First-principles data

formula & symmetry & case & method & remark & result \\
\hline
Fe2CoPd & P4/mmm & +1.6% uniaxial strain along [100] & RPBE & - & density of states within about 0.2 eV of the Fermi level 0.632 states/eV per atom; mean Fermi velocity 3.637 10⁵ m/s; spin polarisation near the Fermi level -57.38 %; largest spin moment on one atom 3.020 μB; energy relative to the unstrained cell 1.572 meV/atom; uniaxial stress, positive in tension 2.346 GPa \\
CN$_{2}$NbW$_{2}$ & P3m1 & - & DFT (PBE) & - & density of states within about 0.2 eV of the Fermi level 0.315 states/eV per atom \\
CoNi$_{2}$ & P$\bar{3}$m1 & - & DFT-LDA & - & density of states within about 0.2 eV of the Fermi level 1.193 states/eV per atom; mean Fermi velocity 3.079 10⁵ m/s; spin polarisation near the Fermi level -74.21 %; largest spin moment on one atom 1.753 μB \\
C$_{3}$Pb$_{4}$Si & P3m1 & P = 4 GPa & DFT (PBE) & - & density of states within about 0.2 eV of the Fermi level 0.301 states/eV per atom \\
NiRu & P4/mmm & fixed NiFe cell & DFT-LDA & - & density of states within about 0.2 eV of the Fermi level 1.045 states/eV per atom; mean Fermi velocity 4.622 10⁵ m/s; largest spin moment on one atom 0.000 μB \\
CGe$_{2}$SnZr$_{2}$ & I$\bar{4}$m2 & -4.5% biaxial strain parallel to (001), zero out-of-plane strain & r2SCAN meta-GGA & - & density of states within about 0.2 eV of the Fermi level 0.372 states/eV per atom; energy relative to the unstrained cell 60.84 meV/atom; mean in-plane stress, positive in tension -9.975 GPa \\
Zn3Bi2 & Pn-3m & - & DFT-LDA & doubtful & density of states within about 0.2 eV of the Fermi level 0.272 states/eV per atom \\
Hf2CS & P63/mmc & on the lattice of Ti2CS & r2SCAN+rVV10 & - & density of states within about 0.2 eV of the Fermi level 0.130 states/eV per atom \\
C$_{2}$Hf$_{2}$NTi & P3m1 & fixed Hf$_{2}$ZrC$_{2}$N cell & r2SCAN+rVV10 & - & density of states within about 0.2 eV of the Fermi level 0.213 states/eV per atom \\
Pt3TeSe5 & Cm & +1.6% biaxial strain in the (010) plane & PBE+D3(BJ) & - & density of states within about 0.2 eV of the Fermi level 0.287 states/eV per atom; energy relative to the unstrained cell 4.274 meV/atom; mean in-plane stress, positive in tension 2.036 GPa \\
NbMoS4 & - & sheet, -2% biaxial strain in its plane & DFT (PBE) & - & density of states within about 0.2 eV of the Fermi level 0.529 states/eV per atom; energy relative to the unstrained cell 12.30 meV/atom; mean in-plane stress, positive in tension -3.139 N/m \\
MoSi2-type Hf2Cu & I4/mmm & +1.6% biaxial strain in the (001) plane & DFT (PBEsol) & - & density of states within about 0.2 eV of the Fermi level 0.564 states/eV per atom; mean Fermi velocity 3.877 10⁵ m/s; energy relative to the unstrained cell 4.740 meV/atom; mean in-plane stress, positive in tension 2.558 GPa \\
HfN & P63/mmc & - & DFT (PBEsol) & - & density of states within about 0.2 eV of the Fermi level 0.371 states/eV per atom \\
copper gallium oxide & P4mm & - & DFT-LDA & - & density of states within about 0.2 eV of the Fermi level 0.345 states/eV per atom; mean Fermi velocity 5.349 10⁵ m/s \\
IPW & P$\bar{6}$m2 & - & TPSS & - & density of states within about 0.2 eV of the Fermi level 0.572 states/eV per atom \\
GeS$_{2}$SnTe$_{2}$ & Pm & P = 3 GPa & PBE+D3 & - & density of states within about 0.2 eV of the Fermi level 0.401 states/eV per atom \\